Calculated properties

Within DD-r2SCANH with spin-orbit coupling, scheelite-type cesium pertechnetate is found to have an excess of the least direct gap over the band gap by DD-r2SCANH of 0.04 eV.
Within r2SCAN, AgY2 [#62] is found to have a volume of 27.1 Å³/atom.
Within r2SCAN, NiGeTe [P21/c] is found to have a formation energy of -0.17 eV/atom.
Within r2SCAN+rVV10, manganese chloride [#164] is found to have a density of 3.10 g/cm³, an energy above competing phases of -411 meV/atom and a cohesive energy of 3.70 eV/atom. In the lab, MnCl2 (R-3m) shows a cohesive energy of 3.5 eV per atom (heats of formation). In the lab, MnCl2 (scacchite, R-3m) shows a density of 3 g/cm³ (X-ray cell).
Within PBE, a (0001)-oriented surface of Bi3Ba5 [#193] is found to have a surface energy of 0.38 J/m2.
A neutral Zn vacancy (V_Zn) in L10 ZnPt [#123] (Zn-rich chemical potentials) was studied in r2SCAN, where its formation energy equals 1.83 eV.
Within r2SCAN, PtAcP [#187] is found to have a net magnetic moment of 0.00 μB/atom.
KAs4O6F [C2/m] was studied in HSE06+D3, where its calculated band gap equals 4.39 eV.
Within PBE, Ca5Au4 [P21/c] is found to have a formation energy of -0.77 eV/atom.
Within r2SCAN, a (111)-oriented surface of IrNiY2 [#225] (nonmagnetic calculation) is found to have a work function of 3.03 eV.
Within G0W0 from r2SCAN, beta-pentalithium aluminate is found to have a least direct gap by G0W0 from r2SCAN of 8.42 eV and an excess of the least direct gap over the band gap by G0W0 from r2SCAN of 0.05 eV.
Cu3La2CaSi3 [#187] was studied in r2SCAN, where its density equals 5.20 g/cm³, its cohesive energy equals 4.55 eV/atom and its states at Fermi level equals 0.422 per eV per atom.